Simulation summary

At the r2SCAN level, In3Al3AsN4Sb (space group Cm) shows a density of 5.662 g/cm³, a mean distance to the nearest neighbour of 2.112 Å, a lattice constant a of 12.41 Å, a lattice constant b of 3.348 Å, a lattice constant c of 10.47 Å and a β of the conventional cell of 113.9 °.

According to HSE06, Y$_{2}$B$_{2}$O$_{4}$SeS (space group Cm) has a density of 3.278 g/cm³, a mean distance to the nearest neighbour of 1.813 Å, a lattice constant a of 16.57 Å, a lattice constant b of 5.507 Å, a lattice constant c of 4.157 Å and a β of the conventional cell of 90.08 °.

At the PBEsol level, Zr3P4 (space group R-3m) shows a density of 4.942 g/cm³, a mean distance to the nearest neighbour of 2.580 Å, a lattice constant a of 4.577 Å, a lattice constant c of 22.09 Å and a mean distance from the Zr site to its first shell of neighbours of 2.754 Å.

According to r2SCAN, Ti3Zn (space group I4/mmm) has a density of 5.400 g/cm³, a mean distance to the nearest neighbour of 2.776 Å, a lattice constant a of 3.925 Å, a lattice constant c of 8.341 Å and a mean distance from the Zn site to its 12 nearest neighbours of 2.834 Å.

According to r2SCAN, ZnGa$_{2}$GeN$_{4}$ (space group Pmm2) has a density of 6.052 g/cm³, a mean distance to the nearest neighbour of 1.879 Å, a lattice constant a of 3.170 Å, a lattice constant b of 6.416 Å, a lattice constant c of 4.499 Å and a mean distance from the Ge site to its 4 nearest neighbours of 1.884 Å.

At the r2SCAN level, BaCaSnBi (space group Pmmm) shows a density of 6.167 g/cm³, a mean distance to the nearest neighbour of 3.570 Å, a mean distance from Ca to its 12 nearest neighbours of 3.647 Å and a mean distance from Ba to its 12 nearest neighbours of 3.647 Å.

According to r2SCAN, MoW$_{2}$N$_{3}$ (space group R32) has a density of 13.79 g/cm³, a mean distance to the nearest neighbour of 2.178 Å, a lattice constant a of 4.948 Å, a lattice constant c of 8.612 Å and a mean distance from the W site to its 6 nearest neighbours of 2.182 Å.

At the PBEsol level, Ti$_{2}$TaLi (space group P4/mmm) shows a density of 6.694 g/cm³, a mean distance to the nearest neighbour of 2.796 Å, a lattice constant a of 3.134 Å, a lattice constant c of 7.162 Å and a mean distance from the Li site to its 14 nearest neighbours of 3.101 Å.